Simulation summary

DFT-r2SCAN run on CaAuAl₂ (space group Cmcm) finished: elastic modulus c11 = 154 GPa, elastic modulus c12 = 54.1 GPa, elastic modulus c13 = 73.0 GPa, elastic modulus c22 = 109 GPa, elastic modulus c23 = 21.8 GPa, elastic modulus c33 = 117 GPa
DFT-r2SCAN run on Pd₉GaSn₂ (space group P4/mmm) finished: elastic modulus c11 = 206 GPa, elastic modulus c12 = 150 GPa, elastic modulus c13 = 152 GPa, elastic modulus c33 = 204 GPa, elastic modulus c44 = 72.1 GPa, elastic modulus c66 = 69.7 GPa
r2SCAN+rVV10 run on La₂SnTe (space group C2/c) finished: elastic modulus c11 = 91.2 GPa, elastic modulus c12 = 53.7 GPa, elastic modulus c13 = 13.1 GPa, elastic modulus c22 = 89.9 GPa, elastic modulus c23 = 14.0 GPa, elastic modulus c33 = 127 GPa
DFT-r2SCAN run on B11 ZrAg finished: elastic modulus c11 = 158 GPa, elastic modulus c12 = 92.3 GPa, elastic modulus c13 = 95.9 GPa, elastic modulus c33 = 154 GPa, elastic modulus c44 = 71.4 GPa, elastic modulus c66 = 67.9 GPa